First-principles data

1. La₃Si₂CO₉F₃ in Amm2, #38: r2SCAN average distance d_avg from Si to the 3 nearest atoms 1.627 Å